| compound | case | functional | remark | result |
|---|---|---|---|---|
| OH-terminated amorphous SiO2 (4.1 OH nm⁻²) | (cyclopentadienyl)tris(dimethylamido)hafnium adsorbed on a full inhibitor layer of HCOOH (bound by HCOOH + OH* → CHO2* + H2O; 4.1 per nm²), less one molecule per cell,, 1.45 nm² cell, gas at 10 Pa | transition-state theory on rev-vdW-DF2//r²SCAN+rVV10 | not checked against measurements; one patch of a glass that a learned potential made; the slab has a lower form; with estimated vibrations | log10(θ) at adsorption-desorption equilibrium for the intact molecule, 250 °C, reactions ignored -7.5 |
| the aqueous cleavage of the Si-O bond of Si(OSiH3)2(CH3)-OSiH3 (a cluster model of a low-k organosilicate) by HF with HCl | 3 further explicit waters, etchant at 1 mol/L, its parts already together, associative path | r²SCAN-D4/SMD//B3LYP-D4 | this method missed its lab check; the change with temperature is unreliable | log10 of the Eyring rate constant per bond (s⁻¹) at 80 °C and 1 M preassociated etchant 0.0 |